formula & symmetry & case & functional & density of states within about 0.2 eV of the Fermi level [states/eV per atom] \\
\hline
Mo2WTa2 & Fmmm & - & DFT (PBEsol) & 0.542 \\
NbHfCN & P-6m2 & (11-20)-oriented surface, 5.6 Å film & DFT (PBE) & 0.363 \\